Calculated properties

A Zr substitutional on Y (ZrY) in Al2N4ScY [R3m, No. 160] (1 of 4 replaced) was studied in HSE06 hybrid DFT, where its calculated widest gap in the density of states around EF equals 0.841 eV and its calculated occupied-unoccupied gap equals 0.000 eV.